Calculations on Ba4PtCu3 in Pmm2, No. 25 with r2SCAN yield a Fermi-level DOS including spin-orbit effects of 0.74 per eV per atom.
With r2SCAN, we obtain for SrPd4Au8 in I4/mmm, No. 139 a Fermi-level DOS projected onto Sr 4d orbitals (per eV per Sr atom) of 0.20, a Fermi-level DOS projected onto Pd 4d orbitals (per eV per Pd atom) of 0.36 and a Fermi-level DOS projected onto Au 5d orbitals (per eV per Au atom) of 0.10.